At the DFT (r2SCAN) level, the 17 O atoms (those within 4 Å of the defect) at an O vacancy with one H 2.8 Å away (charge -1; as H on metal; the missing O was bonded to 3 Ga; the metals nearest to the vacant site are Ga at 1.5 Å, Ga at 1.7 Å, Ga at 2.2 Å, Ga at 3.2 Å and Ga at 3.3 Å) in amorphous In-Ga-O with In:Ga = 1:5 (remark: not checked against measurements; a learned potential made the glass; metals trap two of the electrons, and in HSE06 such forms are almost never as stable as charge +1; without the cell's charged background, about 0.2 eV higher per unit of positive charge) shows a mean initial-state ΔE_B(O 1s) relative to the same atoms with no defect of 0.03 eV.

At the LAK on r2SCAN geometries level, an O atom (of a hydroxyl; neighbours In at 2.28 Å (which has 6 O), In at 2.29 Å (6 O), In at 2.45 Å (6 O); H at 0.996 Å; 1.0 Å from the defect) at interstitial H (charge -1; as a hydroxyl; nearest metals In at 2.6 Å, In at 2.8 Å, In at 2.8 Å, In at 2.8 Å and In at 2.8 Å) in amorphous In-Zn-O with In:Zn = 5:1 (remark: such values missed their lab check; a learned potential made the glass; it may ionize in a larger cell; metals trap two of the electrons, and in HSE06 such forms are almost never as stable as charge +1; includes a lasting rearrangement of the glass) shows a C_Q(¹⁷O) of -3.60 MHz and an electric-field-gradient (EFG) asymmetry η of 0.38.

According to HISS, an Al vacancy near the interface of SiO2 on the polar faces of Al0.25Ga0.75N (1.4 Å into the Al0.25Ga0.75N from interface 2, the N face, (000-1), of Al0.25Ga0.75N against SiO2, at a site bonded to 4 N) (remark: one site in one model; the same calculation in HSE06 missed its lab check) has a U_eff = E(q+1) + E(q−1) − 2E(q) at q = -2 of 0.99 eV.

At the LC-ωPBE-D3(BJ)/SMD//B3LYP-D4 level, Hf–N bond cleavage in HfF3-NHHf(OH)3 (a cluster model of an oxidized hafnium nitride surface) by H3PO4 in aqueous solution (3 further explicit waters, etchant at 1 mol/L, a path on which the metal first binds the new group) (remark: this method missed its lab check; the change with temperature is unreliable; the metal has fewer neighbors than in many solids, so may react far more easily than its film; the metal may hold too few waters; ωB97M-V's barriers on metals are below measured ones; forms with a further bridge, which can be much lower, were left out) shows a log10 of the Eyring rate constant per bond (s⁻¹) at 80 °C and 1 M etchant of 2.2 and a log10 of the Eyring rate constant per bond (s⁻¹) at 160 °C and 1 M etchant of 4.2.

At the PBEsol on r2SCAN geometries level, Pd on O's site in IrO2 (space group P42/mnm) (rich limits set by the pure elements or spontaneous vacancies, ignoring other compounds) (remark: not checked against measurements) shows a dissolution energy of Pd from bulk Pd (Ir-rich) of 4.96 eV and a dissolution energy of Pd from bulk Pd (O-rich) of 6.29 eV.

At the harmonic transition-state theory on r2SCAN+rVV10//rev-vdW-DF2 level, the reaction Al(CH3)3* → Al(CH3)2* + CH3* on Rh(211) precovered with 1.7 hfac per nm² (1.78 nm² cell, hfac: hexafluoroacetylacetonate) (remark: the same calculation in rev-vdW-DF2 missed its lab check on clean surfaces' barriers; the layer has a lower arrangement that the search missed; the layer rearranges into a higher form than its reference, and a lower one may exist; the search may have missed a lower arrangement of the layer; the slab's lower magnetic state isn't used; may be too fast, as any rise to the separated fragments isn't counted) shows a decadic logarithm of the reactive sticking coefficient at 300 °C in the absence of blocking by the layer of 0.0.

At the ωB97M-V//ωB97X-D3(BJ) level, the gas-phase reaction HfCl4 + B(OH)(OSiH3)2 → Hf(OB(OSiH3)2)Cl3 + HCl (second reactant: a molecular model of boron's hydroxyl; surface modeled: silica) (remark: not checked against measurements; the new group bends back onto the metal, which a surface may not allow) shows a 298 K reaction enthalpy of -4.3 kJ mol⁻¹, a Δ_rG(100 °C, 1 bar) of 3.7 kJ mol⁻¹, a Δ_rG(200 °C, 1 bar) of 6.7 kJ mol⁻¹, a Δ_rG(300 °C, 1 bar) of 9.7 kJ mol⁻¹ and a Δ_rG(400 °C, 1 bar) of 12.7 kJ mol⁻¹.

At the HSE06 ΔSCF on r2SCAN+rVV10 geometries level, an In atom (in CH4InO; bonded to O and C, and to 2 O of the surface) of the adsorbed product of the step O-InMe2* + H2O → O-InMe(OH)* + CH4 (earlier: InMe3 binds at O-H and loses Me as CH4) on hydroxylated bixbyite In2O3(111) surface with 3.4 bridging OH groups per nm² (coverage 0.56 per nm²) (remark: its lab check passed, but had no case like this; its calibration, in a metal, may not carry over; the product may have lower forms) shows a binding energy E_b of the indium 3d5/2 level with respect to the vacuum level of the surface without adsorbates (calibrated to one measured line) of 449.28 eV.

At the hybrid DFT (HSE06) level, interstitial C near the interface of SiO2 on 4H-SiC(1-100) (5.1 Å into the amorphous SiO2 from interface 2, bonded to 1 O + 1 Si at charge +2, bonded to 1 O + 2 Si at charge -2) (remark: one site in one model; includes a wider rearrangement of the stack; the defect moves or rebonds away from this site; not converged with the cell's size; this method missed its lab check) shows an E(+2/0) − E_V in terms of the 4H-SiC valence band edge of 1.13 eV, an energy of the 4H-SiC CBM above the +2/0 transition level of 2.01 eV, a (+2/0) charge transition level above the VBM of amorphous SiO2 of 3.49 eV and a trap depth below the conduction band of amorphous SiO2, +2/0 transition of 3.98 eV.

At the rev-vdW-DF2 level, the band of the torsion of OH bonded to Si (one mode per cell) at the reacting site after the step O-H* + Mo(NMe2)4 → O-Mo(NMe2)3* + HNMe2 on OH-terminated α-cristobalite SiO2(101) with 4.9 single Si-OH groups per nm² (1.6 nm² cell) (remark: not checked against measurements; the product may have lower forms) shows an infrared intensity per cell for polarization perpendicular to the surface of 4.0 km/mol.

At the r2SCAN ΔSCF level, an In atom (neighbours O at 2.11, 2.20, 2.21, 2.25 and 2.40 Å; H at 1.85 Å; nearest metal Ga at 3.16 Å; 1.85 Å from the defect) at interstitial H (charge -1; as H on metal; nearest metals In at 1.8 Å, In at 1.9 Å, In at 2.7 Å, In at 3.0 Å and Zn at 3.2 Å) in amorphous mixed oxide of indium, gallium and zinc in the atomic proportions 3:2:1 (remark: not checked against measurements; a learned potential made the glass; usually not the lowest form at this charge; without the cell's charged background, about 0.2 eV higher per unit of positive charge) shows a ΔBE(In 3d) relative to the In mean in the defect-free film of -0.16 eV.

At the harmonic transition-state theory on r2SCAN+rVV10//rev-vdW-DF2 level, the reaction Si2H6* → 2 SiH3* on Si-terminated CoSi2(111) precovered with 1.3 iPr-amd per nm² (1.49 nm² cell, iPr-amd: N,N'-diisopropylacetamidinate) (remark: the same calculation in rev-vdW-DF2 missed its lab check on clean surfaces' barriers) shows a 200 °C forward rate constant, log10(k/s⁻¹) of 1.4, a 300 °C forward rate constant, log10(k/s⁻¹) of 3.1, a 400 °C forward rate constant, log10(k/s⁻¹) of 4.2, a base-10 logarithm of the per-site reverse rate constant in s⁻¹ at 300 °C and unit coverages of -10.1 and a decadic logarithm of the reactive sticking coefficient at 300 °C in the absence of blocking by the layer of -9.6.

At the RPBE//rev-vdW-DF2 level, WO2 adsorbed on Si-terminated tetragonal WSi2(112) precovered with 12.9 O per nm² (1.24 nm² cell) (remark: the same calculation in rev-vdW-DF2 missed its lab check on clean surfaces; the surface itself rearranges; the layer rearranges into a higher form than its reference, and a lower one may exist; may include a further rebuilding of the surface) shows an adsorption energy E_ads (negative = bound) of -2.95 eV.

According to RPBE//r2SCAN+rVV10, the reaction O(surface) + 2 HCl(g) → 2 Cl(surface) + H2O(g) on α-MoO3(010) (initially bare) after replacement of 3.1 O/nm² with 2 Cl per O (1.29 nm² cell) (remark: not checked against measurements; a rebuilt layer, which a real surface needn't reach; the slab may be too thin) has a mean energy change of the reaction on going from zero to this coverage of 0.03 eV and an interval-averaged reaction energy (coverage from 1.5/nm² to the current coverage) of -0.81 eV.

According to DFT (r2SCAN), a Zn atom (with a share of the trapped electrons; neighbours O at 2.03, 2.06 and 2.07 Å; nearest metal Ga at 2.56 Å; 1.42 Å from the defect) at an O vacancy (charge 0; the missing O was bonded to 1 Ga and 3 Zn; nearest metals Zn at 1.4 Å, Ga at 1.6 Å, Zn at 2.4 Å, Zn at 2.6 Å and Zn at 3.3 Å) in amorphous mixed oxide of indium, gallium and zinc in the atomic proportions 1:3:6 (remark: such values missed their lab check; a learned potential made the glass; includes a lasting rearrangement of the glass; the sign means little, as η is near 1) has a ⁶⁷Zn quadrupolar coupling constant C_Q of 12.3 MHz and an electric-field-gradient (EFG) asymmetry η of 0.86.

According to PW6B95-D3(BJ)//ωB97X-D3(BJ), the ligand redistribution AlF3(g) + SiCl(CH3)3(g) → AlClF2(g) + SiF(CH3)3(g) (remark: not checked against measurements) has a 298 K reaction enthalpy of -17.0 kJ mol⁻¹.

At the r2SCAN+rVV10 level, an O atom (in C5O5W; bonded to C, and to Hf of the surface; one of 2 alike) of the adsorbed product of the step W(CO)6 → W(CO)5* + CO on monoclinic HfO2(-111) hydroxylated to 2.3 bridged and 2.3 terminal OH groups/nm² (coverage 0.76 per nm²) (remark: the product may have lower forms) shows a bond distance R(O–C) of 1.17 Å, an O(adsorbate)-Hf(surface) bond distance of 2.57 Å and a height relative to the topmost heavy atom of the surface before adsorption of 0.7 Å.

At the HSE06 on r2SCAN geometries level, an O atom (bonded to 3 Ga; 3.32 Å from the defect) at an O vacancy with one H 2.3 Å away (charge -1; as H on metal; the missing O was bonded to 3 Ga; the metals nearest to the vacant site are Ga at 1.0 Å, Ga at 1.7 Å, Ga at 3.0 Å, Ga at 3.5 Å and Ga at 3.6 Å) in Ga2O3 in the amorphous phase (remark: such values missed their lab check; a learned potential made the glass; metals trap two of the electrons; includes a lasting rearrangement of the glass) shows a C_Q(¹⁷O) of 5.64 MHz.

At the optB88-vdW//rev-vdW-DF2 level, the reaction SiH3N(CH3)2* → N(CH3)2* + SiH3* on Si-terminated PtSi(011) (axes b < a < c) precovered with 6.3 Cl per nm² (1.58 nm² cell) (remark: the same calculation in rev-vdW-DF2 missed its lab check on clean surfaces' barriers; the surface itself rearranges; it binds differently on the clean surface) shows an E_TS(covered) − E_TS(clean), both relative to the gas phase of 1.57 eV.

At the DFT-PBEsol level, the solute Mn on the (110) surface of W (space group Im-3m) (unreconstructed, with the step along [1-11], on the vicinal (5 4 -1) surface with terraces 11.6 Å wide, one Mn per 8.2 Å of step) (remark: the same calculation in r2SCAN+rVV10 missed its lab check) shows a step binding energy (most stable step site vs. most stable terrace site, positive if the step is favored) of 0.30 eV, a change in step formation energy per unit length when Mn moves from a terrace site to a step site of -36 meV/Å, a base-10 logarithm of the occupation of the most favourable step site relative to the most favourable terrace site (dilute Boltzmann approximation, 25 °C) of 5.0, a base-10 logarithm of the occupation of the most favourable step site relative to the most favourable terrace site (dilute Boltzmann approximation, 200 °C) of 3.1 and a base-10 logarithm of the occupation of the most favourable step site relative to the most favourable terrace site (dilute Boltzmann approximation, 400 °C) of 2.2.

According to DFT (r2SCAN), an O atom (bonded to 1 In and 2 Ga at 1.88 to 2.19 Å) in amorphous mixed oxide of indium, gallium and zinc in the atomic proportions 2:3:1 (defect-free, quenched sample 4) (remark: such values missed their lab check; a learned potential made the glass) has a C_Q(¹⁷O) of 6.12 MHz and an electric-field-gradient (EFG) asymmetry η of 0.35.

According to r2SCAN on HSE06 geometries, F on O's site next to N on O's site in MgO (space group Fm-3m) (charge +1, spin 1/2, about C2 symmetry, nucleus: O with 6 Mg at 2.09 to 2.11 Å, 3.02 Å from the atom with the most spin, mean of 2 alike) (remark: in a test radical the isotropic part was over 25% off the all-electron value) has an isotropic ¹⁷O hyperfine constant A_iso of -0.84 MHz and an anisotropic ¹⁷O hyperfine coupling constant b (A∥ = a + 2b) of -1.69 MHz.

According to DFT (r2SCAN), substitutional nitrogen on the oxygen site (N_{O}) in hexagonal lanthanum oxide (space group No. 164) (net spin 1 μB at charge +2 and 0 μB at charge +1) (remark: one charge is never the lowest (negative U); such values missed their lab check) has a relaxation energy in charge state +2, from the equilibrium geometry of charge state +1 of 1.17 eV, a Huang–Rhys factor on the q = +2 potential energy surface, starting from the q = +1 structure of 38, an effective mode energy in charge state +2, one-dimensional +2/+1 configuration coordinate of 26 meV, a relaxation energy in charge state +1, from the equilibrium geometry of charge state +2 of 1.16 eV, a Huang–Rhys factor on the q = +1 potential energy surface, starting from the q = +2 structure of 41 and an effective mode energy in charge state +1, one-dimensional +2/+1 configuration coordinate of 24 meV.

At the HSE06 ΔSCF on r2SCAN+rVV10 geometries level, a surface O atom (bonded to H and 2 Sn; level with the adsorbate-free surface's top heavy atom) beside reacted acetic acid (split into C2H3O2 (on Sn) and H (on O)) on bare rutile SnO2(110) (coverage 0.78 per nm²) (remark: its lab check passed, but had no case like this; other products may be lower) shows a binding energy E_b of the oxygen 1s level with respect to the vacuum level of the surface without adsorbates (calibrated to one measured line) of 538.76 eV and a binding energy offset of the oxygen 1s photoemission peak from the substrate's own peak of 1.76 eV.